α-quartz SiO2 (space group P3221), Mg on Si's site next to N on O's site, charge -1, spin 1, about C1 symmetry, nucleus: N with 1 Si at 1.76 Å and 1 Mg at 2.12 Å, part of the defect and with the most spin by r²SCAN on HSE06 geometries -> ¹⁴N NQCC -5.46 MHz, Voronoi atomic spin population ρ 1.781 electrons
beta-Si3N4 (space group P63/m), vacancy of N next to interstitial H, charge +1, spin 1/2, on the N site with 3 Si at a mean 1.73 Å, about Cs symmetry, nucleus: N with 3 Si at 1.71 to 1.75 Å, 1.71 Å from the atom with the most spin, mean of 2 alike by r²SCAN on HSE06 geometries (remark: this charge is never the stable one) -> ¹⁴N NQCC -2.21 MHz, Voronoi atomic spin population ρ 0.040 electrons
GaN, Na substituting for Ga, charge +1, spin 3/2, about C3v symmetry, nucleus: N with 3 Ga at 1.90 to 1.91 Å and 1 Na at 2.22 Å, 3.55 Å from the atom with the most spin by r²SCAN on HSE06 geometries -> ¹⁴N NQCC 0.02 MHz, Voronoi atomic spin population ρ 0.290 electrons
orthorhombic Si2N2O (space group Cmc2_1, no. 36), O on the N site neighboring a Si vacancy, charge -2, spin 1/2, about C1 symmetry, nucleus: N with 2 Si at 1.63 to 1.64 Å, 2.93 Å from the atom with the most spin by r²SCAN on HSE06 geometries -> ¹⁴N NQCC -1.17 MHz, Voronoi atomic spin population ρ 0.069 electrons
hexagonal BN, N vacancy, at the measured lattice, charge 0, spin 1/2, about Cs symmetry, nucleus: N with 3 B at 1.44 to 1.45 Å, 3.12 Å from the atom with the most spin by r²SCAN on HSE06 geometries -> ¹⁴N NQCC -0.04 MHz, Voronoi atomic spin population ρ 0.018 electrons
AlN, N vacancy, charge +2, spin 1/2, about C3v symmetry, nucleus: N with 4 Al at 1.83 to 1.92 Å, 1.83 Å from the atom with the most spin, mean of 6 alike by r²SCAN on HSE06 geometries -> ¹⁴N NQCC 0.44 MHz, Voronoi atomic spin population ρ 0.020 electrons
bixbyite In2O3, F substituting for O neighboring N substituting for O, charge +1, spin 1/2, about C1 symmetry, nucleus: N with 4 In at 2.11 to 2.54 Å, part of the defect and with the most spin by r²SCAN on HSE06 geometries -> ¹⁴N NQCC 5.13 MHz, Voronoi atomic spin population ρ 0.837 electrons
anatase TiO2 (space group I41/amd), N on O's site, charge 0, spin 1/2, about C2v symmetry, nucleus: N with 3 Ti at 1.98 to 2.07 Å, part of the defect and with the most spin by r²SCAN on HSE06 geometries (remark: this charge is never the stable one) -> ¹⁴N NQCC 5.75 MHz, Voronoi atomic spin population ρ 0.811 electrons
α-Al2O3 (space group R-3c, no. 167), N substituting for O, charge 0, spin 1/2, about C2 symmetry, nucleus: N with 4 Al at 1.89 to 2.02 Å, part of the defect and with the most spin by r²SCAN on HSE06 geometries -> ¹⁴N NQCC 6.11 MHz, Voronoi atomic spin population ρ 0.803 electrons